At the r2SCAN level, Se on Ge's site at the perfect screw dislocation in cubic germanium (Ge) (space group Fd-3m) (Burgers vector 1/2⟨110⟩, line along ⟨110⟩, core structure: glide set, reconstructed with a double period, one defect per 16.1 Å of line) shows a distance between selenium and its closest atom in the bulk, charge +1 of 2.62 Å, a Löwdin partial charge of Se in the bulk for the +1 charge state of 0.03 e and a Hirshfeld-projected atomic moment of selenium in the bulk for defect charge +1 of 0.04 μB.
At the r2SCAN level, an O atom (bonded to 1 In and 2 Ga; 2.42 Å from the defect) at interstitial H (charge +1; as a hydroxyl; nearest metals Ga at 2.4 Å, Ga at 2.5 Å, Ga at 2.6 Å, In at 2.8 Å and Zn at 2.8 Å) in amorphous InGaZnO_x (In/Ga/Zn molar ratio 2/3/1) (remark: such values missed their lab check; a learned potential made the glass) shows a nuclear quadrupole coupling constant C_Q of ¹⁷O of 4.86 MHz and an asymmetry parameter of the nuclear quadrupole interaction of 0.48.
At the TASK on r²SCAN geometries level, cubic BN (F-43m) with C on 1.56% of the N sites (1.3×10²¹ cm⁻³) (periodic array of neutral dopants, at the undoped r2SCAN lattice, site symmetry 3m, no spin-orbit coupling) (remark: not checked against measurements; another form is close in energy, and other methods may prefer it) shows a C contribution to the conduction band minimum of 0.5 % and a difference in conduction band edge energy between spin channels (minority minus majority) of 0.009 eV.
According to PBEsol on HSE06 geometries, the N–Zn complex (N_{O}–Zn_{In}) in c-diindium trioxide (charge +2, spin 1, on the In site with 6 O at a mean 2.19 Å, about C1 symmetry, nucleus: In with 5 O at 2.09 to 2.18 Å, 2.68 Å from the atom with the most spin) has a ¹¹⁵In nuclear quadrupole coupling constant of 283 MHz and a site spin magnetisation (Voronoi-cell integration) of 0.020 electrons.
At the ωB97M-V//ωB97X-D3(BJ) level, the vapor-phase conversion of Ti(CH3)Cl3 and NH2 into Ti(CH2)Cl3 and NH3 by an abstraction mechanism shows an Eckart tunnelling correction κ for the highest-energy TS at 100 °C of 7.9, an Eckart tunnelling correction κ for the highest-energy TS at 200 °C of 3.5, an Eckart tunnelling correction κ for the highest-energy TS at 300 °C of 2.4 and an Eckart tunnelling correction κ for the highest-energy TS at 400 °C of 1.9.
At the HSE06-D3(BJ)//r²SCAN+rVV10 level, the etch step *Ta + *OH + HF(g) + NH3(g) → *Ta-F + H2O(g) + NH3(g) (HF turning OH into H2O, with NH3 as the proton's relay) on amorphous Ta2O5 surface bearing 4.7 OH per square nanometer (at a site with one Ta that starts bonded to O at 1.88, O at 1.89, O at 1.90, O at 1.91 and O at 2.05 Å, 1.27 nm² cell) (remark: not checked against measurements; a higher saddle may lie on the way; one patch of a glass that a learned potential made; the saddle covers only a later part of the step; the saddle covers only part of the step; the surface is metastable, as it has a lower form) shows a backward barrier from the surface-bound products of 0.09 eV.
At the RPBE level, Co diffusing along the (11-24)[1-100] STGB of hcp Ru (remark: the same calculation in r2SCAN missed its lab check) shows a segregation energy referenced to the solute's lowest-energy site in bulk Ru (negative values favor segregation) of -0.30 eV.
According to r²SCAN+rVV10, a ZrS2-supported ZrSSe layer (S-Zr-Se bottom to top) in AbC AbC registry (bottom-up stacking notation, uppercase anions, strained into a commensurate 1×1 cell) (remark: not checked against measurements) has a vdW gap d_vdW (atomic plane to atomic plane) of 3.005 Å, a potential step (top vacuum minus bottom vacuum) of -48.0 mV, an interlayer C-mode frequency (rigid-layer approximation) of 18.8 cm^-1, an out-of-plane rigid-layer mode frequency of 37.6 cm^-1 and an areal density of electrons transferred from the bottom to the top layer of -0.23 ×10¹² cm⁻².
According to PBE0-D3(BJ)/SMD//B3LYP-D4 with no outer waters, the ligand exchange reaction [Zn(C3H4N2)2(H2O)4]²⁺ + C3H4N2 → [Zn(C3H4N2)3(H2O)3]²⁺ + H2O in water (ligand, in any protonation state: imidazole) (remark: the same calculation in ωB97M-V/SMD missed its lab check; the method's mean absolute error on like measurements is 10.0 log units) has a log₁₀ K_bind (25 °C) of 3.0.
According to optB88-vdW on rev-vdW-DF2 geometries, an ordered monolayer of the alkyne C6H10 (R-C≡CH → RCC* + ½ H2, R = butyl) on (110) face of bare tantalum (2-molecule cell, 3.72 molecules/nm²) (remark: this kind of calculation missed its lab check; such changes were mostly too negative; noisy by about 0.05 eV) has a work function shift ΔΦ on coating of -0.87 eV.
According to rev-vdW-DF2, the band of the O-H stretch of OH bonded to Hf and Si (one mode per cell) at the reacting site before the step O-H* + O-Hf(OMe)3* → (O)2Hf(OMe)2* + MeOH (earlier: Hf(OMe)4 monomer binds at O-H and loses OMe as MeOH) on amorphous SiO2 with 4.1 OH per nm² (1.5 nm² cell) (remark: such values missed their lab check in r2SCAN+rVV10; one small patch, and a learned potential made the glass) has a harmonic vibrational wavenumber ν̃ of 3647 cm^-1.
According to rev-vdW-DF2//r²SCAN+rVV10, the etch step (*N)2SiF2 + HF(g) + H2O(g) → (*N)SiF3 + *NH + H2O(g) (HF breaking the Si-N back bond, with H2O as the proton's relay; once the site has reacted with 1 HF) on amorphous Si3N4 substrate covered with NH2 at 4.3 per nm² and NH at 4.3 per nm² (site: Si, initial bonds: F 1.59 Å, F 1.61 Å, N 1.73 Å, N 1.75 Å, bond broken: 1.73 Å, cell area: 1.16 nm²) (remark: not checked against measurements; a proton is already shared or passed in the adsorbed state; one patch of a glass that a learned potential made; one site of one small amorphous model; the surface is metastable, as it has a lower form) has a total adsorption energy of the two co-adsorbed reactants (negative for exothermic adsorption) of -1.23 eV.
At the ωB97M-V/SMD//B3LYP-D4 level, the third transition state in the aqueous cleavage of the Si-N bond of SiCl(OH)2-NHSiH3 (a cluster model of nitride with leftover Cl) by OH⁻ with N(CH3)4⁺ (3 further explicit waters, etchant at 1 mol/L, its parts already together, associative path; at this point: Si-N breaks) shows a Wiberg bond order between the central Si and the leaving N of 0.24, an intrinsic atomic orbital partial charge on the central silicon atom of 1.74 e and an IAO charge on the leaving N of -0.98 e.
According to PBEsol on HSE06 geometries, Zr on Al's site next to interstitial H in α-Al2O3 (space group R-3c) (charge -2, spin 1, about C3 symmetry) (remark: not a gapped ground state in this method) has a combined contribution of all aluminum atoms to the net spin magnetisation of 0.20 electrons, a combined contribution of all hydrogen atoms to the net spin magnetisation of 0.12 electrons, a combined contribution of all oxygen atoms to the net spin magnetisation of 0.62 electrons and a combined contribution of all zirconium atoms to the net spin magnetisation of 1.06 electrons.
According to PBEsol, wurtzite ZnS with Cd on 33.3% of the cation sites (stress-free, one quasi-random Zn32Cd16S48 cell, uniform polarization reversal through the layered hexagonal structure) (remark: not checked against measurements) has a ΔEsw (switching barrier) of 286.8 meV per formula unit, an energy of the switched state referenced to the as-built state, dopants staying on the same sites of 0.1 meV per formula unit and a c-axis spontaneous polarization, half the polarization change on switching of 60.5 μC cm⁻².
According to HSE06, Li incorporated on the B sublattice (Li_{B}) in monoclinic Al7BN8 (space group Cm) (chemically ordered alloy) has a maximum stable charge state of 4 e and a lowest value of q among the stable charge states of -2 e.